YAG (YAG) (Ia-3d), Clᵢ
functional: DFT-r2SCAN
distance between Cl and its nearest neighbor O in the +3 charge state: 1.64 Å